Simulation summary

With CCSD(T)//ωB97X-D3(BJ), we obtain for the gas-phase ion-pair formation e⁻ + WHF3 → WHF2⁺ + F⁻ + e⁻ (remark: not checked against measurements) a thermodynamic energy threshold E_thr at 0 K of 10.37 eV.
Calculations on the gas-phase dissociative ionization e⁻ + AlMe(OMe) → AlMe⁺ + OCH3 + 2 e⁻ with PBE0-D3(BJ)//ωB97X-D3(BJ) (remark: not checked against measurements) yield a thermodynamic energy threshold E_thr at 0 K of 10.96 eV.
With CCSD(T)//ωB97X-D3(BJ), we obtain for the gas-phase electron-impact dissociative ionization LaI₂ + e⁻ → I⁺ + LaI + 2e⁻ (remark: not checked against measurements; includes a large, rough spin-orbit shift; a ground state's spin is unsure) a thermodynamic energy threshold E_thr at 0 K of 13.94 eV.
Calculations on the reaction CoOI₂(g) + e⁻ → CoOI⁻(g) + I(g) with r2SCAN-D4//ωB97X-D3(BJ) (remark: not checked against measurements; a ground state's spin is unsure; an electronic state is unsure) yield a thermodynamic energy threshold E_thr at 0 K of -1.77 eV.
Calculations on the reaction MnOCl(g) + e⁻ → MnO⁺(g) + Cl⁻(g) + e⁻ with PBE0-D3(BJ)//ωB97X-D3(BJ) (remark: not checked against measurements) yield a thermodynamic energy threshold E_thr at 0 K of 8.83 eV.
With PBE0-D3(BJ)//ωB97X-D3(BJ), we obtain for the dissociation of an isolated SiHCl₃ molecule into SiCl₃ and H⁻ upon capture of a free electron (remark: not checked against measurements) a thermodynamic energy threshold E_thr at 0 K of 3.10 eV.
With ωB97M-V//ωB97X-D3(BJ), we obtain for the gas-phase dissociative ionization e⁻ + Fe(C2Me2)(CO)3 → Fe(C2Me2)(CO)2⁺ + CO + 2 e⁻ (C2Me2: 2-butyne) (remark: not checked against measurements; far from the other functionals) a thermodynamic energy threshold E_thr at 0 K of 7.50 eV.
Calculations on the gas-phase ion-pair formation e⁻ + AlH(NEt2) → Al(NEt2)⁺ + H⁻ + e⁻ with CCSD(T)//ωB97X-D3(BJ) (remark: not checked against measurements) yield a thermodynamic energy threshold E_thr at 0 K of 8.74 eV.
Calculations on the gas-phase dissociative ionization e⁻ + HfCl2(NH2) → HfCl(NH2)⁺ + Cl + 2 e⁻ with ωB97M-V//ωB97X-D3(BJ) (remark: not checked against measurements) yield a thermodynamic energy threshold E_thr at 0 K of 12.13 eV.
Calculations on the reaction HfH₂Cl(g) + e⁻ → HfHCl⁻(g) + H(g) with CCSD(T)//ωB97X-D3(BJ) (remark: not checked against measurements) yield a thermodynamic energy threshold E_thr at 0 K of 2.06 eV.
With r2SCAN-D4//ωB97X-D3(BJ), we obtain for the gas-phase dissociative ionization e⁻ + Bi(NMe2)2 → Bi(NMe2)⁺ + NMe2 + 2 e⁻ (remark: not checked against measurements) a thermodynamic energy threshold E_thr at 0 K of 8.11 eV.
With PBE0-D3(BJ)//ωB97X-D3(BJ), we obtain for the gas-phase dissociative ionization e⁻ + InMe2(dmp) → InMe(dmp) + CH3⁺ + 2 e⁻ (dmp: 3-dimethylaminopropyl) (remark: not checked against measurements) a thermodynamic energy threshold E_thr at 0 K of 12.70 eV.
With PBE0-D3(BJ)//ωB97X-D3(BJ), we obtain for the gas-phase dissociative electron attachment e⁻ + CuCp(OH2) → Cu(OH2) + Cp⁻ (remark: not checked against measurements) a thermodynamic energy threshold E_thr at 0 K of 1.08 eV.
With PBE0-D3(BJ)//ωB97X-D3(BJ), we obtain for the W(OH)₂⁻ + OH channel of dissociative attachment to W(OH)₃ in the gas phase (remark: not checked against measurements; a ground state's spin is unsure) a thermodynamic energy threshold E_thr at 0 K of 3.92 eV.
With B2GP-PLYP-D3(BJ)//ωB97X-D3(BJ), we obtain for the gas-phase dissociative ionization e⁻ + 1-C6H12 → CH2CHCH2CH2CH2⁺ (rearranged) + CH3 + 2 e⁻ (parent molecule: 1-hexene) (remark: this method's mean absolute error is over its lab check's limit) a thermodynamic energy threshold E_thr at 0 K of 10.42 eV.
Calculations on the Nb(NH₂)₃⁻ + NH₂ channel of dissociative attachment to Nb(NH₂)₄ in the gas phase with ωB97M-V//ωB97X-D3(BJ) (remark: not checked against measurements; a ground state's spin is unsure) yield a thermodynamic energy threshold E_thr at 0 K of 3.83 eV.